Simulation summary

CdMnSeTe (Cm), +1.5% uniaxial strain along [100], other dimensions held
functional: PBEsol
max. atomic spin moment m_s: 3.972 Bohr magnetons
strain energy: 1.232 meV per atom
uniaxial stress (tension positive): 0.916 GPa

TiTaCV (R3m)
functional: PBE
E_f: -0.31 eV atom⁻¹

Hf3NbAlSi3 (Pm)
functional: PBEsol
mass density: 9.189 g/cm^3
mean NN distance: 2.554 Å
cell parameter a: 5.226 Å
b-axis lattice constant: 3.751 Å
lattice parameter c: 6.820 Å
conventional-cell β: 90.62 °

α-Bi2SeO5 (Aem2), -4.5% biaxial strain in the (100) plane, other dimensions held
functional: HSE06
calculated VBM–CBM gap: 3.65 eV

ordered Si0.5Ge0.5 (R3m), +1% biaxial strain parallel to (0001), zero out-of-plane strain
functional: GFN1-xTB (tight binding)
lowest zone-center optical phonon frequency (negative if imaginary): 73.75 1/cm

ordered CuIn0.5Al0.5O2 (C2/m), uniaxial ε_[010] = +1.6%, ε_⊥ = 0
functional: LDA
remark: doubtful
m_h* (harmonic average over directions): 2.463 m₀

PtNi2 (Immm)
functional: PBE
DOS near E_F (about ±0.2 eV): 1.422 states/eV per atom
average band velocity magnitude at E_F: 2.779 10⁵ m/s
degree of spin polarisation around E_F: -70.31 %
max. atomic spin moment m_s: 0.742 Bohr magnetons

ordered W0.5Mo0.5S2, two-dimensional crystal, fixed WMoSe4 cell
functional: HSE03
E_vac − E_VBM: 5.94 eV

GeF2 (Fm-3m)
functional: rev-vdW-DF2
mass density: 4.423 g/cm^3
mean NN distance: 2.380 Å
cell parameter a: 5.497 Å
minimum distance from Ge to any other atom: 2.380 Å
lab value: GeF2 (orthorhombic, P212121): density 3.64 g/cm³ (298 K)

α-Zr
functional: PBE
remark: doubtful
average band velocity magnitude at E_F: 3.047 10⁵ m/s

InSb, -1% uniaxial strain parallel to [110]
functional: WC
strain energy: 0.741 meV per atom
uniaxial stress (tension positive): -0.548 GPa

InGa5N6 (Cm)
functional: PBEsol
shortest Ga–neighbor distance in the first coordination shell: 1.917 Å
largest Ga–ligand distance in the first coordination shell: 1.992 Å